compound  symmetry  functional  result
LiPuVF6  P-31c  r2SCAN+U  nearest neighbours (Li–F) 2.02 Å; nearest neighbours (V–F) 2.07 Å; nearest neighbours (Pu–F) 2.32 Å
IrYZn  P-62m, hexagonal  r²SCAN  nearest neighbours (Ir–Zn) 2.62 Å; nearest neighbours (Y–Ir) 2.88 Å
Ag3CuF6  R-3, rhombohedral  r²SCAN  nearest neighbours (Cu–F) 1.93 Å; nearest neighbours (Ag–F) 2.33 Å
Cr2LiO8Sc  I-4m2, tetragonal  r²SCAN  nearest neighbours (Cr–O) 1.63 Å; nearest neighbours (Sc–O) 2.14 Å; nearest neighbours (Li–O) 2.18 Å
Ba4IrO8Ti  Cmmm, orthorhombic  r²SCAN  nearest neighbours (Ti–O) 1.98 Å; nearest neighbours (Ir–O) 2.02 Å; nearest neighbours (Ba–O) 2.71 Å
CuPdRhS4  Imma, orthorhombic  r²SCAN  nearest neighbours (Cu–S) 2.29 Å; nearest neighbours (Rh–S) 2.37 Å; nearest neighbours (Pd–S) 2.40 Å
Bi2K2Sn  C2/m, monoclinic  r2SCAN+rVV10  nearest neighbours (Sn–Bi) 3.01 Å; nearest neighbours (K–Bi) 3.56 Å
Ga5Rh3Sr2  Ibam, orthorhombic  r²SCAN  nearest neighbours (Rh–Ga) 2.50 Å; nearest neighbours (Sr–Ga) 3.13 Å
Ni7Rh  Fm-3m  r²SCAN  nearest neighbours (Ni–Ni) 2.50 Å; nearest neighbours (Ni–Rh) 2.50 Å
ordered ZrSiTe0.5Se0.5  P4mm, tetragonal  r²SCAN  nearest neighbours (Si–Si) 2.57 Å; nearest neighbours (Zr–Se) 2.77 Å; nearest neighbours (Zr–Si) 2.80 Å; nearest neighbours (Zr–Te) 2.93 Å
GaMgS4Y  Imma, orthorhombic  r²SCAN  nearest neighbours (Ga–S) 2.31 Å; nearest neighbours (Mg–S) 2.62 Å; nearest neighbours (Y–S) 2.70 Å
Mg3Rh2AgIn3  P-62m  r²SCAN  nearest neighbours (Mg–Rh) 2.73 Å; nearest neighbours (Mg–Ag) 2.75 Å; nearest neighbours (Rh–In) 2.88 Å